Compound  Case  Functional  Remark  Mean ICOHP per F-Al bond, added F with 2 Al neighbors [eV]  ICOBI-derived mean bond order of F–Al bonds formed by added F having 2 Al in the first coordination shell
AlN(0001) at 3 F per 4 top-layer Al, in which 2.0 N atoms per nm² have each been replaced by 3 F  surface unit cell of 1.00 nm²  r2SCAN+rVV10  a rebuilt layer, which a real surface needn't reach; from a provisional projection; the polar slab has an unscreened field  -4.62  0.37